| crystal | symmetry | theory | remark | net magnetization [μB/atom] |
|---|---|---|---|---|
| Zr3I4Br2 | Cm | vdW-DF-cx | - | 0.00 |
| SnLi2SiS4 | Cm | r²SCAN+rVV10 | - | 0.00 |
| CaHF | Pnma | r²SCAN+rVV10 | - | 0.00 |
| Cu4KSb2 | R-3m | DFT (r2SCAN) | - | 0.00 |
| BiSbF6 | Pmn21 | rev-vdW-DF2 | - | 0.00 |
| PdCs2H4 | P42/mnm | r²SCAN+rVV10 | - | 0.00 |
| Al3TiC | P4/mmm | DFT (r2SCAN) | - | 0.00 |
| sodium vanadium trioxide (NaVO3) | Pc | DFT (r2SCAN) | - | 0.00 |
| BiGaRb2H2 | Imm2 | r²SCAN+rVV10 | - | 0.00 |
| cubic aluminum monophosphide | - | r²SCAN+rVV10 | - | 0.00 |
| AlNb2O14P3 | P1 | DFT (r2SCAN) | - | 0.00 |
| Pd2ScSb | Fm-3m | DFT (r2SCAN) | - | 0.00 |
| anhydrous magnesium chloride (MgCl2) | P42/mnm | DFT (r2SCAN) | - | 0.00 |
| SnSrNa2S4 | Fmm2 | DFT (r2SCAN) | - | 0.00 |
| ZnPtSi | Pnma | DFT (r2SCAN) | - | 0.00 |
| GaAuTe2 | I-42d | r²SCAN+rVV10 | - | 0.00 |
| Be16UC9 | R-3m | DFT (r2SCAN) | the magnetic order is undecided | 0.00 |
| hafnium(IV) selenide (HfSe2) | R-3m | optB86b-vdW | - | 0.00 |
| RbMoOCl5 | Imm2 | r²SCAN+rVV10 | - | 0.00 |
| AlSiTe3 | R-3 | DFT (r2SCAN) | - | 0.00 |
| lutetium(III) hydride (LuH3) | P63/mmc | r²SCAN+rVV10 | - | 0.00 |
| ZnCu3MgCa | P-6m2 | DFT (r2SCAN) | - | 0.00 |
| PdCs2I3Cl3 | R3m | r²SCAN+rVV10 | - | 0.00 |
| MoSc2B6 | P6/mmm | DFT (PBEsol) | - | 0.00 |
| NbTiInN4 | Ima2 | DFT (r2SCAN) | - | 0.00 |
| Ba2MgSi | P4/nmm | DFT (PBE) | - | 0.00 |
| NaTlI2O6 | R3 | DFT (r2SCAN) | - | 0.00 |
| NaSbB6O12 | P-3 | r²SCAN+rVV10 | - | 0.00 |
| BiAg2NaF6 | Fm-3m | r²SCAN+rVV10 | - | 0.00 |
| wurtzite AlN | P63mc | DFT (r2SCAN) | - | 0.00 |
| AcRh3Ga2 | P6/mmm | r²SCAN+rVV10 | - | 0.00 |
| BiAc5S4 | I4/m | r²SCAN+rVV10 | - | 0.00 |